First-principles data

[HSE06 hybrid DFT] zinc-blende cadmium telluride: cadmium–tellurium distance for the 4 closest tellurium neighbors = 2.84 Å, Cd–Te bond-stretching force constant (4 nearest Te neighbours) = 3.1 eV/Å²